Relaxed structures from a DFT study of the aqueous equilibrium [Pt(NH3)3(H2O)]²⁺ ⇌ [Pt(NH3)3(OH)]⁺ + H⁺

They can include metastable forms and fragments. Learned potentials proposed many of the starting structures.

A dissolved species (10 H, 3 N, 1 O and 1 Pt atoms, charge +1, singlet), relaxed in B3LYP-D4 in a continuum of water:
15
pbc="F F F"
Pt -0.185 -0.253 -0.06
N -1.818 0.767 0.691
H -2.672 0.221 0.535
H -1.752 0.94 1.7
H -1.957 1.678 0.241
N 1.1 1.222 0.651
H 2.08 0.924 0.684
H 0.858 1.524 1.601
H 1.071 2.061 0.061
N 1.396 -1.326 -0.841
H 2.099 -1.571 -0.136
H 1.886 -0.821 -1.587
H 1.053 -2.204 -1.244
O -1.433 -1.708 -0.703
H -1.727 -1.453 -1.591

A dissolved species (10 H, 3 N, 1 O and 1 Pt atoms, charge +1, singlet), relaxed in B3LYP-D4 in a continuum of water:
15
pbc="F F F"
Pt -0.239 -0.196 -0.104
N -1.844 0.84 0.686
H -2.719 0.341 0.492
H -1.783 0.953 1.704
H -1.94 1.78 0.287
N 1.085 1.185 0.712
H 2.05 0.844 0.765
H 0.824 1.454 1.667
H 1.113 2.051 0.162
N 1.341 -1.261 -0.911
H 2.101 -1.404 -0.237
H 1.749 -0.778 -1.719
H 1.063 -2.193 -1.236
O -1.61 -1.476 -0.852
H -1.189 -2.14 -1.416

A dissolved species with 12 outer waters (34 H, 3 N, 13 O and 1 Pt atoms, charge +1, singlet), relaxed in B3LYP-D4 in a continuum of water:
51
pbc="F F F"
Pt 0.323 -1.08 0.624
N -1.18 0.085 1.435
H -2.075 -0.409 1.451
H -0.977 0.407 2.389
H -1.318 0.924 0.867
N 1.75 -0.098 1.743
H 2.547 -0.705 1.976
H 1.379 0.285 2.622
H 2.098 0.699 1.196
N 1.836 -2.224 -0.202
H 2.493 -2.552 0.516
H 2.37 -1.64 -0.86
H 1.49 -3.035 -0.724
O -1.127 -1.949 -0.526
H -0.769 -2.681 -1.062
O -3.679 -1.451 -0.053
H -4.016 -2.054 0.625
H -2.732 -1.731 -0.217
O -2.296 3.091 0.358
H -2.733 3.938 0.185
H -3.024 2.418 0.416
O -4.26 1.196 0.449
H -4.707 1.195 1.309
H -4.021 0.249 0.286
O -1.392 -0.186 -2.474
H -2.256 -0.297 -2.897
H -1.356 -0.853 -1.719
O 0.18 3.241 1.725
H 0.795 2.85 1.07
H -0.701 3.195 1.293
O 0.954 -1.215 -3.542
H 0.11 -0.786 -3.274
H 1.639 -0.776 -2.988
O 0.308 -3.635 -2.391
H 0.567 -2.822 -2.895
H -0.075 -4.238 -3.045
O 2.881 -0.004 -1.885
H 2.537 0.762 -1.363
H 3.672 0.324 -2.337
O -0.562 2.29 -1.676
H -1.202 2.593 -0.992
H -0.894 1.406 -1.964
O 1.795 2.118 -0.425
H 2.302 2.899 -0.695
H 0.933 2.178 -0.929
O 0.128 1.452 3.777
H 0.148 2.192 3.117
H -0.008 1.869 4.64
O 3.752 -2.327 2.133
H 4.709 -2.243 1.997
H 3.666 -2.866 2.935
